First-principles data

pristine Mo(100) after an uptake of 7.6 S atoms nm⁻², recoil ejection of Mo from the surface, 0 K, 0.79 nm² cell, one trajectory: Mo kicked outward along the normal with 8.432 eV, 9 Mo-Mo and 4 Mo-S bonds to the surface, 1.25 Å below the topmost atom / r2SCAN molecular dynamics / greatest force pulling the Mo back 4.54 eV/Å / rise of the Mo at the greatest force 0.84 Å / angle of its flight from the normal (as the Mo comes clear) 0 degrees / kinetic energy of its lateral motion (as the Mo comes clear) 0.00 eV / kinetic energy of the slab (as the Mo comes clear) 1.05 eV / largest displacement in the slab (as the Mo comes clear) 0.33 Å